Q: What does RPBE on r²SCAN geometries give for an excess Hf atom in non-crystalline TiN (geometry-optimized from the largest cavities, site average) (remark: the same calculation in r2SCAN missed its lab check; a learned potential made the glass; single hops understate the barrier to diffusion)?
A: The lowest single-hop migration barrier is 1.50 eV.

Q: What does RPBE on r²SCAN geometries give for an extra Au atom in amorphous W50Si20N30 (relaxed from the largest voids, mean over sites) (remark: the same calculation in r2SCAN missed its lab check; a learned potential made the glass; single hops understate the barrier to diffusion)?
A: The lowest single-hop migration barrier is 1.70 eV.

Task: estimate the RPBE on r²SCAN geometries result for an excess Na atom in non-crystalline Ru₇₂B₂₈ (geometry-optimized from the largest cavities, site average) (remark: the same calculation in r2SCAN missed its lab check; a learned potential made the glass; other atoms move most in some hops; single hops understate the barrier to diffusion).
Answer: lowest single-hop migration barrier 1.62 eV

Task: estimate the r²SCAN result for an extra V atom in amorphous Ru72B28 (relaxed from the largest voids, mean over sites) (remark: this method missed its lab check; a learned potential made the glass; single hops understate the barrier to diffusion).
Answer: lowest single-hop migration barrier 1.66 eV

Q: What does r²SCAN give for an extra Ti atom in amorphous Ru46W28N26 (relaxed from the largest voids, mean over sites) (remark: this method missed its lab check; a learned potential made the glass; other atoms move most in some hops; some hops don't start from their lowest state; the glass settled further at some sites; single hops understate the barrier to diffusion)?
A: The lowest single-hop migration barrier is 1.26 eV and the saddle-point energy of the lowest-barrier hop relative to bulk Ti is -0.50 eV.

Q: What does PBEsol on r²SCAN geometries give for an extra Be atom in amorphous Ta50Si20N30 (relaxed from the largest voids, mean over sites) (remark: the same calculation in r2SCAN missed its lab check; a learned potential made the glass; single hops understate the barrier to diffusion)?
A: The lowest single-hop migration barrier is 0.93 eV and the saddle-point energy of the lowest-barrier hop relative to bulk Be is 0.95 eV.

Task: estimate the RPBE on r²SCAN geometries result for an excess Pt atom in non-crystalline Ir₄₅Ta₅₅ (geometry-optimized from the largest cavities, site average) (remark: the same calculation in r2SCAN missed its lab check; a learned potential made the glass; single hops understate the barrier to diffusion).
Answer: lowest single-hop migration barrier 1.32 eV

Task: estimate the r²SCAN result for an excess Zr atom in non-crystalline Hf₄₁Si₁₁N₄₈ (geometry-optimized from the largest cavities, site average) (remark: this method missed its lab check; a learned potential made the glass; some hops end in hardly any well; single hops understate the barrier to diffusion).
Answer: lowest single-hop migration barrier 1.33 eV and saddle-point energy of the lowest-barrier hop relative to bulk Zr 1.38 eV